Calculations on cooperite (PtS) (r²SCAN-relaxed geometry) with RPA yield a cohesive energy of 4.59 eV per atom. When PtS (P42/mmc) is measured, the cohesive energy is 4.83 eV per atom.